DFT results

Task: estimate the r²SCAN+rVV10 on rescaled r²SCAN geometries result for S interstitial migration in dititanium nitride [P42/mnm] (at the energy minimum S displaces one N atom and sits on its lattice site) (remark: not checked against measurements; the lowest interstitial has a host atom off its site, which may take a high barrier to reach; in the undisturbed crystal it would dissolve less, bind to vacancies more strongly and perhaps move faster; reaching this path from the most stable site may cost more).
Answer: diffusion barrier along [001] without ZPE correction 0.63 eV and E_m along [001] (incl. r2SCAN ZPE) 0.61 eV